Computed values

We ran hybrid DFT (HSE06) on Rb4 Se1 Te1 (#166) and found that its average electron effective mass is 0.32 mₑ.
We ran DFT (r2SCAN) on Cu2 Lu1 Te4 Y1 (#10) and found that its average electron effective mass is 0.29 mₑ.